Calculated properties

Calculations on hydrolytic cleavage of the silicon–oxygen bond of the SiO2 model compound SiF3-OSiF3 by H3O⁺ in aqueous acid (3 added explicit waters, c(etchant) = 1 mol/L, along the associative path) with ωB97M-V/C-PCM//B3LYP-D4 (remark: this method missed its lab check; probably too high, as the hydronium must stay beside the bond) yield a ΔG‡(25 °C, largest rise from reactants or any earlier minimum) of 89.1 kJ mol⁻¹ and a log10 of the Eyring rate constant per bond (s⁻¹) at 25 °C and 1 M etchant of -2.8.
Calculations on the aqueous cleavage of the Si-Si bond of SiH2-SiH2 in the ring SiH2(SiH2)3 (a cluster model of amorphous silicon) by HF (3 further explicit waters, etchant at 1 mol/L, an alternative to the lowest path found, associative path) with DLPNO-CCSD(T)/CBS//B3LYP-D4 plus ωB97M-V/SMD solvation (remark: this method missed its lab check) yield a ΔG‡(25 °C, largest rise from reactants or any earlier minimum) of 96.6 kJ mol⁻¹.
Calculations on Ge–O bond cleavage in GeH2(SiH3)-OH (a cluster model of SiGe) by HF2⁻ in aqueous solution (3 added explicit waters, c(etchant) = 1 mol/L, along the associative path) with DLPNO-CCSD(T)/CBS//B3LYP-D4 plus ωB97M-V/SMD solvation (remark: this method missed its lab check) yield a ΔG‡(25 °C, largest rise from reactants or any earlier minimum) of 65.5 kJ mol⁻¹ and a log10 of the Eyring rate constant per bond (s⁻¹) at 25 °C and 1 M etchant of 1.3.
Calculations on In-O bond breaking by H2SO4(aq) in In2O3 modeled as an In(OH)2(H2O)-OIn(OH)2(H2O) cluster (via initial addition of the incoming ligand to the metal, 1 M etchant as a preformed complex, 3 added explicit waters) with PBE0-D3(BJ)/SMD//B3LYP-D4 (remark: this method missed its lab check; the metal has fewer neighbors than in many solids, so may react far more easily than its film; the metal may hold too few waters; ωB97M-V's barriers on metals are below measured ones; forms with a further bridge, which can be much lower, were left out) yield a ΔG‡(25 °C, largest rise from reactants or any earlier minimum) of 49.6 kJ mol⁻¹ and a common logarithm of the transition-state theory (TST) rate per bond per second with 1 molar pre-associated etchant at 25 °C of 4.1.